formula & space group & method & density of states within about 0.4 eV of the Fermi level [states/eV per atom] \\
\hline
TiAl7 & Fm-3m & r2SCAN & 0.567 \\